Si_i in Ta6CN2 (space group P-31m, No. 162) was studied in DFT-r2SCAN, where its difference in total cell magnetic moment (with minus without one interstitial Si atom) equals 0.00 Bohr magnetons. Si_i in Nb3SiC (space group Cmcm, No. 63) was studied in DFT-r2SCAN, where its difference in total cell magnetic moment (with minus without one interstitial Si atom) equals 0.00 Bohr magnetons.